DFT results

PET-OMat-S (machine-learned potential) predicts that a neutral zinc vacancy (VZn) in LaCu2Zn2 (space group I4/mmm) (pure-element reservoirs, 25-atom supercell) has an E_form of 1.11 eV.
r2SCAN+SOC predicts that neutral copper on the ruthenium site (CuRu) in Ru2NiCu (space group P4/mmm) (pure-element reservoirs, 36-atom supercell) has an E_form of -0.45 eV.
PBEsol predicts that neutral argon at an interstitial site (Ar_i) in Ag2HgBr4 (space group I-42m) (pure-element reservoirs, 35-atom supercell) has an E_form of 0.74 eV.
HSE06 predicts that neutral selenium on the tungsten site (SeW) (site 1 of 2) in Ta2W2S3Se5 (space group P3m1) (pure-element reservoirs, 48-atom supercell) (remark: doubtful: it includes the strain energy of another functional's geometry) has an E_form of 5.43 eV.
r2SCAN-L predicts that a neutral phosphorus vacancy (VP) (site 2 of 2) in CaPtP (space group Pmc21) (pure-element reservoirs, 24-atom supercell) (remark: doubtful: it includes the strain energy of another functional's geometry) has an E_form of 2.74 eV.
r2SCAN gives neutral gallium on the aluminum site (GaAl) (site 1 of 3) in GaAl5 (space group P-3m1) (24-atom simulation cell, Ga-rich chemical potentials) an E_form of 0.26 eV.
optPBE-vdW gives neutral silver on the cobalt site (AgCo) (next to 4 Ag, 6 Co and 2 Ni) in Co4Ni3Ag (space group P2/m) (pure-element reservoirs, 32-atom supercell) (remark: doubtful: it includes the strain energy of another functional's geometry) an E_form of 1.04 eV.
PBEsol predicts that a neutral hafnium vacancy (VHf) (site 1 of 3) in Hf3TaAl2C2 (space group P3m1) (pure-element reservoirs, 32-atom supercell) has an E_form of 4.86 eV.
SG4 gives a neutral indium vacancy (VIn) (site 1 of 4) in In4Ga2PAs5 (space group Pmm2) (pure-element reservoirs, 24-atom supercell) an E_form of 3.21 eV.
r2SCAN-L gives neutral magnesium on the germanium site (MgGe) in Mg2Rh3Ge2 (space group R-3m) (pure-element reservoirs, 28-atom supercell) (remark: doubtful: it includes the strain energy of another functional's geometry) an E_form of 0.41 eV.
AM05 gives neutral palladium on the lutetium site (PdLu) in LuPdAs (space group P31m) (pure-element reservoirs, 27-atom supercell) (remark: doubtful: it includes the strain energy of another functional's geometry) an E_form of 3.01 eV.
r2SCAN gives a neutral oxygen vacancy (VO) (5-fold site) in Mg6GaO8 (space group Fm-3m) (pure-element reservoirs, 30-atom supercell) (remark: doubtful) an E_form of 0.55 eV.
SevenNet-0 (machine-learned potential) predicts that a neutral O vacancy (4-fold site) in Sc2SiO5 (space group I41/amd) (32-atom cell, from the pure elements) has an E_form of 7.09 eV.
MACE-MPA-0 (machine-learned potential) predicts that a neutral platinum vacancy (VPt) in TiTcPtAl (space group F-43m) (pure-element reservoirs, 32-atom supercell) has an E_form of 3.41 eV.
r2SCAN predicts that a neutral barium vacancy (VBa) in Ba2SrHf2O7 (space group I4/mmm) (pure-element reservoirs, 24-atom supercell) has an E_form of 9.10 eV.
r2SCAN+rVV10 gives a neutral nitrogen self-interstitial (N_i) in Sc3TiN4 (space group Cmmm) (pure-element reservoirs, 32-atom supercell) an E_form of 3.39 eV.
PBEsol predicts that a neutral Zr-on-Y antisite in YZrN2 (space group P4/mmm) (32-atom cell, from the pure elements) has an E_form of -0.34 eV.
BLYP predicts that a neutral In-on-Ag antisite in Zr5AgIn3 (space group P63/mcm) (36-atom cell, from the pure elements) (remark: doubtful: it includes the strain energy of another functional's geometry) has an E_form of -0.18 eV.
r2SCAN predicts that a neutral gallium vacancy (VGa) in Zr4GaN3 (space group P63/mmc) (pure-element reservoirs, 48-atom supercell) has an E_form of 3.06 eV.
SevenNet-0 (machine-learned potential) predicts that a neutral yttrium vacancy (VY) in Y3ScO (space group Pm-3m) (pure-element reservoirs, 35-atom supercell) has an E_form of 1.40 eV.
AM05 predicts that a neutral thallium self-interstitial (Tl_i) in Li2TlBiCl6 (space group R-3) (pure-element reservoirs, 30-atom supercell) (remark: doubtful: it includes the strain energy of another functional's geometry) has an E_form of 0.78 eV.
PBEsol predicts that a neutral vanadium vacancy (Vac_V) (site 4 of 5) in V11Mo (space group Immm) (24-atom simulation cell, Mo-rich chemical potentials) has an E_form of 3.00 eV.
SevenNet-l3i5 (machine-learned potential) predicts that a neutral Cu-on-Ag antisite (next to 8 Ag and 4 Cu) in Ag4Cu (space group I4/mmm) (25-atom cell, Cu-rich) has an E_form of 0.22 eV.
r2SCAN+SOC predicts that neutral hafnium on the vanadium site (Hf_V) in HfTa2VC3 (space group R3m) (pure-element reservoirs, 28-atom supercell) has an E_form of -0.60 eV.
HSE06 gives a neutral cobalt vacancy (VCo) (site 2 of 2) in NbCo3Ni3Al (space group Amm2) (pure-element reservoirs, 32-atom supercell) (remark: doubtful: it includes the strain energy of another functional's geometry) an E_form of 1.15 eV.
MACE-MPA-0 (machine-learned potential) predicts that neutral tellurium on the sulfur site (TeS) (next to 2 Mo and 1 Re) in MoReS2Te2 (space group Imm2) (pure-element reservoirs, 24-atom supercell) has an E_form of 1.15 eV.
r2SCAN gives neutral fluorine at an interstitial site (F_i) in Ga3Al2BAs6 (space group P3m1) (pure-element reservoirs, 48-atom supercell) an E_form of -2.96 eV.
MACE-MPA-0 (machine-learned potential) gives a neutral boron self-interstitial (B_i) in Sr2H3B5O11 (space group C2) (pure-element reservoirs, 42-atom supercell) an E_form of -0.02 eV.
SevenNet-0 (machine-learned potential) gives a neutral oxygen self-interstitial (O_i) in La6SnO12 (space group R-3) (pure-element reservoirs, 38-atom supercell) an E_form of 0.49 eV.
r2SCAN gives a neutral Cu vacancy in Sr3Sc2Cu2O5Se2 (space group I4/mmm) (28-atom cell, from the pure elements) an E_form of 0.17 eV.
HSE06 predicts that a neutral aluminum vacancy (VAl) (next to 4 Pt and 3 Ru) in Ru3Pt4NiAl4 (space group Cm) (pure-element reservoirs, 36-atom supercell) (remark: doubtful: it includes the strain energy of another functional's geometry) has an E_form of 3.66 eV.
r2SCAN+SOC gives a neutral mercury vacancy (VHg) (site 6 of 6) in CdHg6Te7 (space group Cm) (pure-element reservoirs, 42-atom supercell) (remark: doubtful: it includes the strain energy of another functional's geometry) an E_form of 1.47 eV.